Compound & Symmetry & Functional & Mean Nb–neighbor distance (14 nearest neighbors) [Å] \\
\hline
NbVMoSi & Ama2, #40 & r²SCAN & 2.848 \\